Calculated properties

When thallium cadmium fluoride [R3c] is calculated with r2SCAN, the hole eff. mass (ab plane) is 3.2 m_e and the c-axis hole effective mass is 2.3 m_e.

We ran r2SCAN on Sr6Mg5In [Cmmm] and found that its imaginary dielectric function ε2 (interband only) at 3 eV is 5.1 and its imaginary dielectric function ε2 (interband only) at 5 eV is 1.5.